Simulation summary

ωB97M-V//ωB97X-D3(BJ) predicts that the gas-phase dissociation n-Si4H10⁻ → SiH3SiH2SiH2SiH2⁻ + H (parent molecule: tetrasilane) (remark: not checked against measurements) has a dissociation energy at 0 K of 1.72 eV. r2SCAN meta-GGA gives an W atom inserted into amorphous W4N (largest-void insertion with ionic relaxation, mean of the per-site values) (remark: a learned potential made the glass) a Bader charge of W (at rest) of 0.47 e, a Bader volume of W (at rest) of 14.7 Å³, a magnetic moment of W (at rest) of 0.0 μB and a distance from W to its nearest atom (at rest) of 2.06 Å. HSE06 on r2SCAN+rVV10 geometries gives a polar o-phase (Pca21) ZrO2 (100) film with 6 layers of metal ions and vacuum on both sides (polarization along c, H2O adsorbed on both sides, 2 per side per 26 Å² surface cell) (remark: not checked against measurements) an energy relative to the bulk monoclinic (P21/c) phase and free H2O at 0 K of 59.1 meV per cation and an energy of the crystal that it was cut from relative to the bulk monoclinic (P21/c) phase of 62.7 meV per cation. CCSD(T)//ωB97X-D3(BJ) gives gaseous MoCl(CO)2 (name: dicarbonylchloromolybdenum) (remark: not checked against measurements) an anion vertical detachment energy of 2.94 eV. transition-state theory on RPBE predicts that a single Ru adatom at a B step (with a triangular microfacet) of fcc Co(111) (remark: the same calculation in r2SCAN+rVV10 missed its lab check on barriers) has a rate per path of hopping along the step's foot (25 °C) of 4.5e+07 s⁻¹, a rate per path of hopping along the step's foot (100 °C) of 3.8e+08 s⁻¹, a rate per path of hopping along the step's foot (250 °C) of 4.4e+09 s⁻¹ and a rate per path of hopping along the step's foot (400 °C) of 1.7e+10 s⁻¹. rev-vdW-DF2 gives outward diffusion of N at the Si-terminated MnP-type RhSi(011) surface (axes b < a < c, 1.3 N atoms/nm², from its most stable site up to 2.15 Å deep to that on the surface) (remark: not checked against measurements) an overall barrier (without zero-point energy) of 0.53 eV, a zero-point correction to the barrier of -0.03 eV and a rate prefactor (300 °C) of 9.4e+12 s⁻¹. HSE06 hybrid DFT predicts that a single oxygen vacancy near the interface between (100)-oriented orthorhombic Hf0.5Zr0.5O2 and the amorphous SiO2 beneath it (interface 2, depth 5.8 Å into a-SiO2, 2 silicon neighbors) (remark: one site in one model; this method missed its lab check; includes rebonding) has a mass-weighted displacement ΔQ between the charge states (+2/0) of 9.9 amu^½ Å. r2SCAN ΔSCF on r2SCAN+rVV10 geometries predicts that an N atom (in C8H20N2Si; bonded to 2 C and Si, and to Ru of the surface) of reacted SiH2(NEt2)2 (split into C8H20N2Si (on Ru) and 2 × H (on Ru)) on bare (0001)-oriented ruthenium surface (adsorbate coverage of 0.63 per nm²) (remark: not checked against measurements; other products may be lower) has a core-level N 1s binding-energy shift (relative to N bonded to 2 C and Si in gaseous SiH2(NEt2)2, after adding the adsorbate-free surface's work function) of 0.30 eV, an initial-state part of the N 1s shift (relative to N bonded to 2 C and Si in gaseous SiH2(NEt2)2, after adding the adsorbate-free surface's work function) of 2.85 eV and a final-state (screening) part of the N 1s shift (relative to N bonded to 2 C and Si in gaseous SiH2(NEt2)2, after adding the adsorbate-free surface's work function) of -2.55 eV. r2SCAN meta-GGA gives a Ga atom (bonded to 4 O at 1.84 to 1.88 Å) in a-InGaZnO4 at a low density of 5.24 g/cm³ (pristine structure from quench run 8) (remark: such values missed their lab check; a learned potential made the glass) a quadrupole coupling C_Q of ⁷¹Ga of 11.1 MHz and a field-gradient asymmetry η of 0.49. r2SCAN meta-GGA gives a Zn atom (bonded to 4 O; 2.71 Å from the defect) at an O vacancy (charge +2; the missing O was bonded to 1 Ga and 3 Zn; nearest metals Ga at 2.1 Å, Zn at 2.2 Å, Zn at 2.3 Å, Zn at 2.7 Å and Zn at 3.2 Å) in amorphous In-Ga-Zn oxide (In:Ga:Zn = 2:1:2) (remark: such values missed their lab check; a learned potential made the glass; includes a lasting rearrangement of the glass) a quadrupole coupling C_Q of ⁶⁷Zn of -30.5 MHz and a field-gradient asymmetry η of 0.29. r2SCAN meta-GGA gives heavily Si-doped ZnO (P6₃mc) at a doping level of 8.8×10²⁰ cm⁻³ (2.08% of Zn replaced) (periodic neutral impurities, r2SCAN lattice of the undoped host, spin-orbit coupling neglected) (remark: the same calculation in HSE06 missed its lab check) an optical effective mass along c (undoped host with as many electrons in rigid bands) of 0.509 m_e and an optical effective mass perpendicular to c (undoped host with as many electrons in rigid bands) of 0.530 m_e. transition-state theory on PBEsol gives a single adatom of Mo on Ta(110) with one quarter of its top-layer sites taken by Co (remark: not checked against measurements; the adatom is metastable, as it's lower once it enters or rearranges the surface; the added element's arrangement is assumed) a rate per path of hopping in the easiest direction (25 °C) of 4.7e-20 s⁻¹, a rate per path of hopping in the easiest direction (100 °C) of 1.2e-13 s⁻¹, a rate per path of hopping in the easiest direction (250 °C) of 2.6e-06 s⁻¹ and a rate per path of hopping in the easiest direction (400 °C) of 0.030 s⁻¹.